{"compound": "orthorhombic La2Au", "space_group": "Pnma", "system": "gold-site copper (Cu(Au)), 1/8 substitution", "method": "r2SCAN meta-GGA", "lattice constant a [angstrom]": 7.464, "unit-cell parameter b [angstrom]": 5.171, "unit-cell edge length c [angstrom]": 9.430, "average distance from the dopant site to its 7 nearest neighbors [angstrom]": 3.104, "relative change in volume per atom [%]": -0.880}